Simulation summary

Task: estimate the LAK ΔSCF on r²SCAN geometries result for the O atom (of those within 4 Å) whose 1s level changes most at an O vacancy (charge 0) in In-Zn-O in the amorphous phase (In:Zn at. ratio 1:2) (remark: not checked against measurements; a learned potential made the glass; some sites may ionize in a larger cell; some sites aren't minima in HSE06; some sites include a lasting rearrangement of the glass).
Answer: mean O 1s core-level binding-energy shift over 8 sites (relative to the O mean in the defect-free film) -0.14 eV, O 1s core-level binding energy shift relative to the O average in the defect-free film (minimum over 8 sites) -0.68 eV, highest O 1s core-level shift among 8 sites, relative to the mean O 1s binding energy of the defect-free film 0.60 eV and 1σ of the O 1s CLS (N = 8 sites) 0.39 eV

Task: estimate the LAK ΔSCF on r²SCAN geometries result for an O atom (bonded to 3 Al at 1.78 to 1.97 Å and 1 Ru at 2.22 Å; 2.2 Å into the amorphous Al2O3 from the electrode's outer plane) in a stack of amorphous Al2O3 between Ru(0001) electrodes (remark: atoms' shifts narrowly missed their lab check; one small model of the interface; the stack has a lower, rebuilt form; the shift's zero is unsure by a few tenths of an eV).
Answer: O 1s binding energy shift relative to the average in amorphous Al$_2$O$_3$ at 3 to 5.5 Å from the metal -0.38 eV

Task: estimate the HSE06 ΔSCF result for an O atom (bonded to 2 Si at 1.65 to 1.68 Å with an angle of 131°; 3.2 Å from the defect's centre; 1.4 Å into the amorphous SiO2 from the Si/SiO2 interface at the channel's upper face) at a Si dangling bond (backed by three Si) (charge 0; spin moment 1 μB; 0.7 Å into the Si from the Si/SiO2 interface at the channel's upper face) in a stack of HfO$_2$/SiO$_2$/Si(001) stack with La doping in the dielectric (remark: atoms' shifts narrowly missed their lab check; one small model of the interface; the mean of any spin-split line).
Answer: O 1s core-level shift relative to the mean binding energy inside the defect-free amorphous SiO$_2$ on the channel's upper face -0.90 eV

Q: What does r²SCAN ΔSCF give for an O atom (of a hydroxyl; neighbours Ga at 1.83 Å (which has 4 O), Ga at 2.07 Å (5 O); H at 0.983 Å; 0.98 Å from the defect) at interstitial H (charge +1; as a hydroxyl; nearest metals Ga at 2.3 Å, Ga at 2.6 Å, Ga at 2.6 Å, Ga at 2.7 Å and Ga at 2.9 Å) in In-Ga-O in the amorphous phase (In:Ga at. ratio 1:5) (remark: a learned potential made the glass; without the cell's charged background, about 0.2 eV higher per unit of positive charge)?
A: The O 1s BE shift vs. mean O BE of the defect-free film is 1.05 eV.

Task: estimate the HSE06 ΔSCF on r²SCAN geometries result for the O vacancy in alpha-SnO [P4/nmm] (charge 0, atom: O with 4 Sn at 2.22 to 2.24 Å, 2.7 Å from the defect) (remark: such values missed their lab check).
Answer: O 1s core-electron binding energy shift (ΔCEBE) relative to the pristine lattice -0.04 eV

Q: What does HSE06 ΔSCF on r²SCAN geometries give for an O atom (of a hydroxyl; neighbours Ga at 1.88 Å (which has 5 O), Ga at 2.08 Å (6 O); H at 0.968 Å; 0.97 Å from the defect) at interstitial H (charge -1; as a hydroxyl; nearest metals Ga at 2.4 Å, Ga at 2.4 Å, Ga at 2.8 Å, Ga at 3.2 Å and Ga at 3.4 Å) in non-crystalline Ga$_2$O$_3$ (remark: a learned potential made the glass; metals trap two of the electrons, and in HSE06 such forms are almost never as stable as charge +1; includes a lasting rearrangement of the glass; without the cell's charged background, about 0.2 eV higher per unit of positive charge)?
A: The O 1s BE shift vs. mean O BE of the defect-free film is 0.87 eV.

Q: What does HSE06 ΔSCF on r²SCAN geometries give for an O atom (of a hydroxyl; neighbours Ga at 1.87 Å (which has 4 O), Ga at 2.22 Å (4 O), In at 2.36 Å (6 O); H at 0.987 Å; 0.99 Å from the defect) at interstitial H (charge -1; as a hydroxyl; nearest metals Ga at 2.4 Å, Ga at 2.5 Å, In at 2.7 Å, In at 2.7 Å and Ga at 2.7 Å) in amorphous In-Ga oxide (In:Ga = 1:1) (remark: a learned potential made the glass; metals trap two of the electrons, and in HSE06 such forms are almost never as stable as charge +1; includes a lasting rearrangement of the glass; without the cell's charged background, about 0.2 eV higher per unit of positive charge)?
A: The O 1s BE shift vs. mean O BE of the defect-free film is 1.59 eV.

Q: What does PBEsol ΔSCF on HSE06 geometries give for an O atom (bonded to 4 Hf at 2.17 to 2.28 Å; 1.7 Å into the amorphous HfO2 from the interface) in a stack of HfO$_2$/In-terminated InP(001) (remark: atoms' shifts narrowly missed their lab check; one small model of the interface)?
A: The core-level shift (CLS) of O 1s from its mean binding energy at interior sites of the amorphous HfO$_2$ is -0.07 eV, the O 1s BE shift due to initial-state effects, relative to the average BE inside the a-HfO$_2$ layer is 0.01 eV and the final-state (relaxation) component of the O 1s chemical shift referenced to the mean peak position inside the amorphous HfO$_2$ is -0.08 eV.

Q: What does HSE06 ΔSCF on r²SCAN geometries give for interstitial O in rutile SnO2 [P42/mnm] (charge 0, atom: O with 3 Sn at 2.05 to 2.10 Å and 1 O at 2.56 Å, 2.6 Å from the defect) (remark: such values missed their lab check)?
A: The O 1s core-electron binding energy shift (ΔCEBE) relative to the pristine lattice is -0.18 eV.

Task: estimate the LAK ΔSCF on r²SCAN geometries result for an O atom (neighbours Ga at 1.87 Å (which has 4 O), Zn at 1.90 Å (4 O), Zn at 1.96 Å (4 O), Zn at 1.98 Å (4 O)) in amorphous In-Ga-Zn oxide (In:Ga:Zn = 1:3:2) (defect-free, quenched sample 1) (remark: not checked against measurements; a learned potential made the glass).
Answer: O 1s BE shift vs. mean O BE of the defect-free film -0.02 eV

Task: estimate the PBEsol ΔSCF on HSE06 geometries result for an O atom (bonded to 1 H at 0.97 Å, 1 Ga at 1.84 Å and 1 In at 2.19 Å; bonded to the added H; 2.3 Å into the amorphous InGa3Zn2O8 from the interface) at C on O's site with added H (charge +4; spin moment 1 μB; 1.0 Å into the amorphous InGa3Zn2O8 from the interface) in a stack of bilayer of a-HfO$_2$ on top of a-InGa$_3$Zn$_2$O$_8$ (remark: atoms' shifts narrowly missed their lab check; one small model of the interface; the mean of any spin-split line; includes a wider rearrangement of the stack; atoms move off their sites; a lower structure may be missing).
Answer: O 1s BE shift vs. the same atom without the defect 2.06 eV

Q: What does LAK ΔSCF on r²SCAN geometries give for an O atom (bonded to 2 Si at 1.61 to 1.62 Å with an angle of 146°; 2.5 Å from the defect's centre; 3.5 Å into the amorphous SiO2 from the electrode's outer plane) at F on O's site (2.4 Å into the amorphous SiO2 from the electrode's outer plane) in a stack of Ru(0001)/a-SiO$_2$/Ru(0001) MIM structure with 1.1 added oxygen atoms per nm² (remark: atoms' shifts narrowly missed their lab check; one small model of the interface; the shift's zero is unsure by a few tenths of an eV)?
A: The O 1s CLS vs. the mean BE 3–5.5 Å from the metal in defect-free a-SiO$_2$ is 0.56 eV.

Task: estimate the HSE06 ΔSCF on r²SCAN geometries result for an O atom (neighbours Zn at 1.90 Å (which has 4 O), Zn at 2.00 Å (4 O), Zn at 2.00 Å (3 O), In at 2.37 Å (6 O); 3.14 Å from the defect) at interstitial H (charge -1; as H on metal; nearest metals Zn at 1.7 Å, Zn at 1.9 Å, Zn at 2.3 Å, Zn at 2.6 Å and Zn at 3.1 Å) in In-Zn-O in the amorphous phase (In:Zn at. ratio 1:5) (remark: not checked against measurements; a learned potential made the glass; usually not the lowest form at this charge; without the cell's charged background, about 0.2 eV higher per unit of positive charge).
Answer: O 1s BE shift vs. mean O BE of the defect-free film 0.13 eV

Task: estimate the HSE06 ΔSCF result for an O atom (bonded to 3 Al at 1.76 to 1.98 Å; 2.6 Å from the defect's centre; 2.0 Å into the amorphous Al2O3 from the interface) at interstitial H (charge +1; 1.5 Å into the amorphous Al2O3 from the interface) in a stack of orthorhombic Hf$_{0.5}$Zr$_{0.5}$O$_2$(100) film on an amorphous Al$_2$O$_3$ substrate (remark: atoms' shifts narrowly missed their lab check; one small model of the interface; the alloy is an ordered stand-in; includes this model's interface dipole).
Answer: core-level O 1s binding-energy shift (relative to the mean line inside the orthorhombic Hf0.5Zr0.5O2 without the defect) 0.55 eV

Task: estimate the HSE06 ΔSCF on r²SCAN+rVV10 geometries result for an O atom (in Cl2HMoO2; bonded to Mo) of reacted MoO2Cl2 (split into Cl2MoO (on H and Si) and O (on Si)) on hydrogen-terminated silicon (111) with one hydrogen atom on each outermost silicon atom (adsorbate coverage of 0.87 per nm²) (remark: not checked against measurements; other products may be lower; less sure, as electrons probably drifted into a level that the hole pulls down).
Answer: ΔBE(O 1s) vs. O bonded to Mo in MoO$_2$Cl$_2$(g) -2.86 eV

Task: estimate the r²SCAN ΔSCF on r²SCAN+rVV10 geometries result for an O atom (in C2H4O2; bonded to C, and to Si of the surface) of reacted acetic acid (turned into C3H7O2 (with CH3 from the slab, on Si)) on amorphous SiO2 with 2.1 OSiMe3 and 2.1 OH per nm² (coverage 0.69 per nm²) (remark: not checked against measurements; one small patch, and a learned potential made the glass; the surface is metastable, as it has a lower form; other products may be lower).
Answer: ΔBE(O 1s) vs. O bonded to C in AcOH(g) -1.66 eV, initial-state part of BE(O 1s) − BE(1s of C-bonded O in AcOH gas) -0.37 eV and electronic relaxation part of the oxygen 1s XPS shift, referenced to O attached to C in AcOH vapour -1.29 eV

Q: What does PBEsol ΔSCF on HSE06 geometries give for an O atom (bonded to 2 Si at 1.61 Å with an angle of 123°; 3.5 Å from the defect's centre; 0.4 Å into the amorphous SiO2 from the interface) at a Si dangling bond (backed by three Si, a centre of the Pb family) (charge +1; 2.6 Å into the Si from the interface) in a stack of Si(110)–SiO$_2$ interface model 2 (remark: atoms' shifts narrowly missed their lab check; one small model of the interface)?
A: The O 1s chemical shift from the average binding energy in the bulk-like region of the amorphous SiO$_2$ in the absence of the defect is -0.67 eV, the O 1s ΔBE (initial-state part, ref. mean BE inside a-SiO$_2$ without the defect) is 0.29 eV and the O 1s final-state shift, referenced to the mean peak position in the interior of the pristine amorphous SiO$_2$ is -0.96 eV.

Task: estimate the r²SCAN ΔSCF result for an O atom (of a hydroxyl; neighbours Zn at 1.97 Å (which has 5 O), In at 2.25 Å (6 O); H at 0.983 Å; 0.98 Å from the defect) at interstitial H (charge +1; as a hydroxyl; nearest metals Ga at 2.3 Å, Zn at 2.5 Å, In at 2.5 Å, Ga at 2.6 Å and Zn at 2.9 Å) in amorphous oxide with a metal composition of In:Ga:Zn = 2:1:2 (remark: a learned potential made the glass; without the cell's charged background, about 0.2 eV higher per unit of positive charge).
Answer: O 1s BE shift vs. mean O BE of the defect-free film 1.22 eV

Task: estimate the HSE06 ΔSCF on r²SCAN geometries result for an O atom (of a hydroxyl; neighbours Ga at 1.94 Å (which has 5 O), Zn at 2.03 Å (4 O); H at 0.968 Å; 0.97 Å from the defect) at interstitial H (charge +1; as a hydroxyl; nearest metals Ga at 2.5 Å, Zn at 2.5 Å, Zn at 2.6 Å, Zn at 2.7 Å and In at 2.8 Å) in amorphous oxide with a metal composition of In:Ga:Zn = 1:1:4 (remark: a learned potential made the glass; without the cell's charged background, about 0.2 eV higher per unit of positive charge).
Answer: O 1s BE shift vs. mean O BE of the defect-free film 1.81 eV

Task: estimate the HSE06 ΔSCF on r²SCAN geometries result for the O atom (of those within 4 Å) whose 1s level changes most at interstitial H (charge -1) in amorphous InGaZnO4 (remark: not checked against measurements; a learned potential made the glass; without the cell's charged background, about 0.2 eV higher per unit of positive charge; some sites aren't minima in HSE06; some sites include a lasting rearrangement of the glass; most sites probably have a lower form).
Answer: site-averaged O 1s CLS in 2 In + 1 Ga + 1 Zn coordination (5 sites, site BE minus mean O BE in the defect-free film) -0.37 eV, average O 1s binding energy shift of the 3 O atoms coordinated by 3 In, with respect to the O average in the defect-free film -0.90 eV, O 1s core-level shift (CLS) from the mean O 1s binding energy of the defect-free film, averaged over the 3 sites with 1 In and 2 Ga nearest neighbours 0.45 eV, site-averaged O 1s CLS in 1 In + 1 Ga + 1 Zn coordination (4 sites, site BE minus mean O BE in the defect-free film) -0.42 eV and site-averaged O 1s CLS in 1 In + 1 Ga + 2 Zn coordination (16 sites, site BE minus mean O BE in the defect-free film) -0.05 eV

Q: What does PBEsol ΔSCF on r²SCAN+rVV10 geometries give for an O atom (in C5H7O2; bonded to C, and to 3 Mo of the surface; one of 2 alike) of reacted acetylacetone (enol) (split into C5H7O2 (on Mo) and H (on Mo)) on Mo(110), with half a layer of O in threefold hollows (2×1) (coverage 0.89 per nm²) (remark: not checked against measurements; other products may be lower)?
A: The core-level O 1s binding-energy shift (relative to O bonded to C in gaseous Hacac, after adding the adsorbate-free surface's work function) is 0.29 eV.

Q: What does PBEsol ΔSCF on r²SCAN geometries give for a lanthanum–oxygen divacancy in rhombohedral LaAlO$_3$ (charge -1, atom: O with 2 Al at 1.86 Å and 3 La at 2.54 to 2.65 Å, 2.7 Å from the defect) (remark: such values missed their lab check)?
A: The O 1s core-electron binding energy shift (ΔCEBE) relative to the pristine lattice is -0.32 eV.

Q: What does PBEsol ΔSCF on r²SCAN+rVV10 geometries give for an O atom (bonded to C and Si, and to Hf of the surface) of intact adsorbed SiMe3(OMe) on amorphous HfO2 with 6.7 OH per nm² (coverage 0.84 per nm²) (remark: not checked against measurements; one small patch, and a learned potential made the glass)?
A: The core-level O 1s binding-energy shift (relative to O bonded to C and Si in gaseous SiMe3(OMe)) is -0.33 eV.

Q: What does HSE06 ΔSCF on r²SCAN geometries give for an O atom (neighbours Ga at 1.89 Å (which has 3 O), Zn at 1.98 Å (4 O), In at 2.09 Å (5 O); 2.6 Å from the defect) at an O vacancy (charge 0; the missing O was bonded to 2 In and 1 Ga; nearest metals Ga at 1.6 Å, In at 1.7 Å, In at 2.2 Å, Zn at 3.8 Å and In at 3.9 Å) in amorphous oxide with a metal composition of In:Ga:Zn = 2:1:1 (remark: not checked against measurements; a learned potential made the glass)?
A: The O 1s BE shift vs. mean O BE of the defect-free film is 0.04 eV.

Q: What does PBEsol ΔSCF on r²SCAN geometries give for an O atom (bonded to 3 Hf at 2.04 to 2.13 Å; 2.6 Å from the defect's centre; 4.3 Å into the monoclinic HfO2(010) from the electrode's outer plane) at F on O's site (2.1 Å into the monoclinic HfO2(010) from the electrode's outer plane) in a stack of TiN(001)/m-HfO$_2$(010)/TiN(001) stack (remark: atoms' shifts narrowly missed their lab check; one small model of the interface; the stack has a lower, rebuilt form; includes a wider rearrangement of the stack; atoms move off their sites; the shift's zero is unsure by a few tenths of an eV)?
A: The O 1s core-level shift relative to the mean binding energy 3 to 5.5 Å from the metal in defect-free monoclinic HfO$_2$(010) is 0.18 eV, the initial-state component of the O 1s CLS vs. the mean line in pristine m-HfO$_2$(010) at 3–5.5 Å from the metal is 0.12 eV and the total minus initial-state O 1s binding-energy shift, both referenced to the average 3–5.5 Å from the metal in monoclinic HfO$_2$(010) without the defect is 0.06 eV.

Task: estimate the PBEsol ΔSCF on r²SCAN+rVV10 geometries result for an O atom (bonded to H and O) of intact adsorbed H2O2 on bare Cu(111) slab (adsorbate coverage of 1.14 per nm²) (remark: not checked against measurements; at best metastable, as a reacted form is lower).
Answer: O 1s binding energy shift vs. O bound to H and O in gaseous H$_2$O$_2$, after adding the work function of the adsorbate-free surface -4.08 eV

Q: What does HSE06 ΔSCF give for an O atom (bonded to 1 Al at 1.87 Å and 2 Ga at 1.96 to 2.01 Å; 0.1 Å from the defect's centre; 1.5 Å into the Al0.25Ga0.75N from the interface at the Ga face (0001) of Al0.25Ga0.75N) at an N vacancy (charge +1; 1.5 Å into the Al0.25Ga0.75N from the interface at the Ga face (0001) of Al0.25Ga0.75N) in a stack of Al$_2$O$_3$/Al$_{0.25}$Ga$_{0.75}$N(0001) interface (remark: atoms' shifts narrowly missed their lab check; one small model of the interface; the glass has partly ordered; includes a wider rearrangement of the stack; atoms move off their sites; includes this model's interface dipole)?
A: The O 1s chemical shift from the average binding energy in the bulk-like region of the amorphous Al$_2$O$_3$ in the absence of the defect is 0.59 eV.

Task: estimate the r²SCAN ΔSCF result for hexagonal La$_2$O$_3$ [P$\bar{3}$m1] (atom: O with 6 La at 2.73 Å) (remark: such values missed their lab check).
Answer: O 1s core-level binding energy shift relative to the average over O sites in the perfect crystal -0.27 eV

Task: estimate the LAK ΔSCF on r²SCAN geometries result for a random atom in amorphous oxide with a metal composition of In:Ga:Zn = 2:2:1 (defect-free) (remark: not checked against measurements; a learned potential made the glass).
Answer: O 1s core-level shift (CLS) from the mean O 1s binding energy of the defect-free film, averaged over the 4 sites with 3 In and 1 Ga nearest neighbours 0.23 eV, O 1s core-level shift (CLS) from the mean O 1s binding energy of the defect-free film, averaged over the 6 sites with 3 In and 1 Zn nearest neighbours -0.05 eV, O 1s core-level shift (CLS) from the mean O 1s binding energy of the defect-free film, averaged over the 13 sites with 1 In and 2 Ga nearest neighbours 0.37 eV, site-averaged O 1s CLS in 1 In + 2 Ga + 1 Zn coordination (3 sites, site BE minus mean O BE in the defect-free film) 0.42 eV, site-averaged O 1s CLS in 1 In + 1 Ga + 1 Zn coordination (8 sites, site BE minus mean O BE in the defect-free film) -0.34 eV and site-averaged O 1s CLS in 1 In + 1 Ga + 2 Zn coordination (3 sites, site BE minus mean O BE in the defect-free film) 0.60 eV

Task: estimate the PBEsol ΔSCF on r²SCAN geometries result for interstitial H in monoclinic ZrO$_2$ [P2$_1$/c] (charge -1, atom: O with 4 Zr at 2.10 to 2.32 Å, 2.2 Å from the defect) (remark: such values missed their lab check).
Answer: ΔE$_B$(O 1s) relative to the same site in the perfect lattice -0.47 eV and O 1s core-level binding energy shift relative to the average over O sites in the perfect crystal -0.24 eV

Q: What does HSE06 ΔSCF on r²SCAN geometries give for an O atom (neighbours Ga at 1.86 Å (which has 4 O), Zn at 1.92 Å (4 O), Zn at 2.05 Å (5 O); 2.64 Å from the defect) at an O vacancy holding one H (charge -1; as H on metal; the missing O was bonded to 1 In, 1 Ga and 1 Zn; nearest metals Zn at 1.8 Å, In at 1.8 Å, In at 2.8 Å, In at 2.9 Å and Ga at 3.1 Å) in amorphous oxide with a metal composition of In:Ga:Zn = 4:2:3 (remark: not checked against measurements; a learned potential made the glass; metals trap two of the electrons, and in HSE06 such forms are almost never as stable as charge +1; without the cell's charged background, about 0.2 eV higher per unit of positive charge)?
A: The O 1s BE shift vs. mean O BE of the defect-free film is -0.40 eV.

Task: estimate the HSE06 ΔSCF on r²SCAN geometries result for an O atom (neighbours Ga at 1.84 Å (which has 4 O), Zn at 1.90 Å (3 O), Zn at 1.93 Å (4 O); 2.49 Å from the defect) at an O vacancy holding one H (charge +1; as H on metal; the missing O was bonded to 1 Ga and 3 Zn; nearest metals Zn at 1.5 Å, Zn at 2.1 Å, Zn at 2.1 Å, Ga at 2.4 Å and Zn at 3.4 Å) in Ga-Zn-O in the amorphous phase (Ga:Zn at. ratio 1:5) (remark: not checked against measurements; a learned potential made the glass; without the cell's charged background, about 0.2 eV higher per unit of positive charge).
Answer: O 1s BE shift vs. mean O BE of the defect-free film 0.11 eV